Simulation summary

bare Ir(111), ordered monolayer of the sulfonic acid C12H26O3S (R-SO3H → RSO3* + ½ H2, R = dodecyl), 4.49 molecules per nm², 2 per cell by optB88-vdW on rev-vdW-DF2 geometries (remark: not checked against measurements; noisy by about 0.05 eV) -> WF of the uncoated surface 5.77 eV
bare Ta(110) surface, ordered monolayer of the sulfonic acid C4H10O3S (R-SO3H → RSO3* + ½ H2, R = butyl), 5.21 molecules per nm², 2 per cell by optB88-vdW on rev-vdW-DF2 geometries (remark: not checked against measurements; noisy by about 0.05 eV) -> WF of the uncoated surface 4.99 eV
bare Ag(111) surface, ordered monolayer of the amine C4H11N (R-NH2 → RNH2*, R = butyl), 3.97 molecules per nm², 2 per cell by optB88-vdW on rev-vdW-DF2 geometries (remark: not checked against measurements; noisy by about 0.05 eV) -> WF of the uncoated surface 4.81 eV
bare Cu(110) surface, ordered monolayer of the amine C6H7N (R-NH2 → RNH2*, R = phenyl), 3.72 molecules per nm², 1 per cell by BEEF-vdW on rev-vdW-DF2 geometries (remark: not checked against measurements) -> WF of the uncoated surface 4.66 eV
bare Al(111), ordered monolayer of the carboxylic acid C13H10O2 (R-COOH → RCOO* + ½ H2, R = biphenyl-4-yl), 4.15 molecules per nm², 2 per cell by rev-vdW-DF2 (remark: not checked against measurements) -> WF of the uncoated surface 4.24 eV
bare Re(0001) surface, ordered monolayer of the phosphonic acid C12H27O3P (R-PO(OH)2 → RPO3H* + ½ H2, R = dodecyl), 3.81 molecules per nm², 1 per cell by optB88-vdW on rev-vdW-DF2 geometries (remark: not checked against measurements; noisy by about 0.05 eV) -> WF of the uncoated surface 5.26 eV
pristine RuO2(110), ordered monolayer of the phosphonic acid C4H11O3P (R-PO(OH)2 → RPO3H* + H*, R = butyl, H* on a surface anion), 2.55 molecules per nm², 1 per cell by r2SCAN+rVV10 on rev-vdW-DF2 geometries (remark: not checked against measurements; r2SCAN+rVV10's magnetism here may be an artefact) -> WF of the uncoated surface 5.61 eV
bare β-Mo2N(001), ordered monolayer of the thiol C4H10S (R-SH → RS* + ½ H2, R = butyl), 5.54 molecules per nm², 1 per cell by BEEF-vdW on rev-vdW-DF2 geometries (remark: not checked against measurements; r2SCAN+rVV10's magnetism here may be an artefact) -> WF of the uncoated surface 4.06 eV
bare Nb(110) surface, ordered monolayer of the thiol C4H10S (R-SH → RS* + ½ H2, R = butyl), 5.21 molecules per nm², 2 per cell by optB88-vdW on rev-vdW-DF2 geometries (remark: not checked against measurements; noisy by about 0.05 eV) -> WF of the uncoated surface 4.71 eV
pristine TiN(100), ordered monolayer of the carboxylic acid C8H8O2 (R-COOH → RCOO* + ½ H2, R = benzyl), 3.2 molecules per nm², 2 per cell by optB88-vdW on rev-vdW-DF2 geometries (remark: not checked against measurements; noisy by about 0.05 eV) -> WF of the uncoated surface 3.19 eV
bare Ni(111) surface, ordered monolayer of the thiol C12H10S (R-SH → RS* + ½ H2, R = biphenyl-4-yl), 4.81 molecules per nm², 2 per cell by optB88-vdW on rev-vdW-DF2 geometries (remark: not checked against measurements; noisy by about 0.05 eV) -> WF of the uncoated surface 5.39 eV
bare CoSi2(111), ending in a Si-Co-Si trilayer, ordered monolayer of the amine C8H19N (R-NH2 → RNH2*, R = octyl), 4.1 molecules per nm², 2 per cell by BEEF-vdW on rev-vdW-DF2 geometries (remark: not checked against measurements) -> WF of the uncoated surface 5.37 eV